Simulation summary

CuBiS in Pnma
functional: r2SCAN
α<sub>s</sub> (opaque sample): 57 %
visible light transmittance of a 10 nm film: 28 %
spectral extent of optical hyperbolicity: 0.00 eV
mean ε2 over 800–2500 nm (interband only, no Drude term): 8.6

Ru<sub>5</sub>MgY<sub>2</sub>B<sub>2</sub> in P4/mbm
functional: r2SCAN
calculated bandgap: 0.00 eV

RuRb<sub>3</sub>F<sub>6</sub> in P-1
functional: r2SCAN
principal component of the electric field gradient at the ruthenium site: -23.4 ×10²¹ V/m²
η of the EFG at Ru: 0.05
magnitude of e²qQ/h at the Ru site: 260 MHz
position of the highest-frequency peak in the ruthenium NQR spectrum: 77.9 MHz

YBi2FeO6 in R3
functional: r²SCAN+U
average Bader volume of Y: 12.3 Å^3
average Bader volume of Bi: 19.3 Å^3
average Bader volume of Fe: 8.1 Å^3
average Bader volume of O: 13.9 Å^3

SnScLa in I4/mmm
functional: r2SCAN
density of states at the Fermi level with spin-orbit coupling: 0.56 per eV per atom

MgBiSrBaO<sub>6</sub> in F-43m
functional: HSE06
calculated bandgap: 0.00 eV

InAuPt<sub>6</sub> in P4/mmm
functional: HSE06
calculated bandgap: 0.00 eV

CsRb(N3)2 in I422
functional: r2SCAN
calculated bandgap: 4.70 eV

phosphenic fluoride (PO<sub>2</sub>F) in P2<sub>1</sub>2<sub>1</sub>2<sub>1</sub>
functional: HSE06
calculated bandgap: 7.71 eV

Ba4AuI2Br in P2/m
functional: r²SCAN+rVV10
average volume per atom: 40.4 A^3/atom

SnCu<sub>4</sub>Cr in F-43m
functional: r2SCAN
average volume per atom: 13.8 A^3/atom

Fe₄EuSb₁₂ in Im3̄, cubic
functional: r2SCAN
magnetic moment: 0.00 μB per atom
observed: saturation moment per atom 0.251 μB (filled skutterudite, 2 K, at 6 T)